Computed values

Task: estimate the optB86b-vdW on r2SCAN geometries result for K impurity in OsAl [Pm-3m, #221] (element-rich limits at μ_i = μ_i(pure element) or where a vacancy formation energy reaches zero, other compounds neglected) (remark: the same calculation in r2SCAN missed its lab check; this route is in doubt).
Answer: equilibrium activation energy of diffusion by Os vacancies, from its most stable site (Os-rich) 3.71 eV and equilibrium activation energy of diffusion by Os vacancies, from its most stable site (Al-rich) 2.97 eV